NaIBr3 in P-1, (100) surface, 11.1 Å film by PBEsol → calculated energy gap 1.5 eV
HfAgYS₄ in Imma, neutral Y vacancy (V_Y), 28-atom cell by HSE06 (remark: doubtful: the moment doesn't fit the electron count, so bands are partly filled on this k-mesh) → calculated widest gap in the density of states around EF 1.253 eV, calculated gap between the highest occupied and lowest unoccupied levels 0.000 eV, net magnetic moment of the simulation cell (spin only) 2.5 μ_B, highest spin magnetic moment among all atomic sites 0.240 μ_B
Au₂Ta₃ in I4/mmm by r²SCAN → bulk modulus B0 211 GPa
Dy2CuGa in P4/mmm by MACE-MPA-0 (machine-learned potential) (remark: not the ground state) → average volume per atom 22 Å3/atom
tetragonal VLaO₄, O-site H (H_O), 12.5% H by TASK → calculated gap between the highest occupied and lowest unoccupied levels 0.846 eV
Y2Ni4AuAs3 in P-4m2, neutral Ni vacancy (site 2 of 3), 30-atom cell, from the pure elements by LDA (remark: doubtful: it includes the strain energy of another functional's geometry) → defect formation enthalpy ΔHf 0.9 eV
AlZnLa(001) surface in C2/m, 10.9 Å film by r2SCAN+SOC → average DOS within approximately ±0.2 eV of the Fermi level 0.536 states/eV per atom
Mg2CoZn3 in R-3m by PBEsol+SOC → average DOS within approximately ±0.4 eV of the Fermi level 0.466 states/eV per atom
Sc₄O₅(001) surface in I4/m, 6.5 Å film by r²SCAN → calculated energy gap 0.0 eV
Al₂RuSc₃ in P4/mmm by LDA → average DOS within approximately ±0.4 eV of the Fermi level 0.421 states/eV per atom
Ca2MgIn3Zn8 in P-4m2 by PBEsol → E_form -0.1 eV/atom
Cd2Hg2SSe3 in P3m1 by HSE06 → calculated widest gap in the density of states around EF 0.573 eV, calculated gap between the highest occupied and lowest unoccupied levels 0.573 eV
Sc₆As₅Se in C2/m by r²SCAN → lattice constant a 6.702 angstrom, cell parameter along the b axis 11.61 angstrom, lattice parameter c 6.703 angstrom, density ρ 4.886 g/cm³, mean nearest-neighbour (NN) spacing 2.710 angstrom, lattice parameter β (conventional cell) 109.5 °
V2WSi6 in C222, neutral W vacancy, 36-atom cell by vdW-DF2 → average DOS within approximately ±0.4 eV of the Fermi level 0.410 states/eV per atom
La6CoTe2 in P31m, Y substituting for La (13-fold site), 1 in 18 by r²SCAN → average DOS within approximately ±0.4 eV of the Fermi level 1.030 states/eV per atom
Hf2VMo3Si3 in Amm2 by BLYP → average DOS within approximately ±0.4 eV of the Fermi level 0.821 states/eV per atom
SnGe₁₁ in C2, Ge-site B (B_Ge) (site 4 of 6), 1 in 22 by PBEsol → substitution energy E_sub 1.3 eV
ZrCu₂S₃(001) surface in C2/m, 6.4 Å film by PBEsol → calculated direct band gap 0.364 eV
Mg3Au2Ag2 in R-3m, (0001) surface, 20.1 Å film by r2SCAN+SOC (remark: doubtful: it includes the strain energy of another functional's geometry) → surface energy 1.0 J/m²
ordered Ta₀.₅Nb₀.₅Pt₂ in Cmmm by r2SCAN-L → calculated energy gap 0.0 eV
ZnY₅ in P4/mmm by PBEsol → average volume per atom 28 Å3/atom
In₅PAs₃Sb(010) surface in Imm2, 8.7 Å film by HSEsol (remark: doubtful: it includes the strain energy of another functional's geometry) → surface energy 0.6 J/m²
TiMg(101) surface in P4/nmm, 13.7 Å film by SCAN+rVV10 → WF 3.7 eV
In₂Sr₃As₄(110) surface in C2/m, 12.1 Å film by HSE06 → calculated energy gap 1.4 eV
Nb₂TiB₂(100) surface in P4/mbm, 12.2 Å film by mBEEF (remark: doubtful: it includes the strain energy of another functional's geometry) → surface energy 3.0 J/m²
AlWMo₃Nb in Cm by PET-OMat-S (machine-learned potential) → transverse elastic wave velocity in the polycrystal 2.816 km/s, elastic-constant Debye temperature TD 371.6 K
NiZrSi₂ in Cmcm by HSE06 (remark: doubtful: it includes the strain energy of another functional's geometry) → E_form -0.8 eV/atom
AuRbCsCl in R3m by MS0 → electron effective mass m* 0.49 mₑ
Ga₃Zn₃Hf in R-3m, Zn-site Ni (Ni_Zn), 16.7% Ni by PBEsol → average DOS within approximately ±0.4 eV of the Fermi level 0.468 states/eV per atom
TaNbMo2As8 in Pm by mBEEF → average DOS within approximately ±0.4 eV of the Fermi level 0.337 states/eV per atom
InTi₄N₂S in P-6m2, neutral S vacancy (V_S), 32-atom cell, from the pure elements by MS-PBEl (remark: doubtful: it includes the strain energy of another functional's geometry) → defect formation enthalpy ΔHf 3.1 eV
SrO₃(010) surface in Aea2, 12.9 Å film by PBEsol → surface energy 0.5 J/m²